Computed values

## alpha-PbO2-type SnO2 [Pbcn], +3.6% shear strain between [010] and [100]
GGA-PBEsol results
remark: doubtful
ε∞ (isotropic average): 4.845
mean long-wavelength refractive index: 2.201
lab value: unstrained SnO2 (P42/mnm): electronic permittivity = 4.1 (approximate value), refractive index = 1.997 (at 589 nm)